With DFT-PBEsol, we obtain for Ba2LaCu3O7 (Pmmm) (remark: doubtful) an electronic density of states near the Fermi level (within about 0.4 eV) of 0.338 states/eV per atom.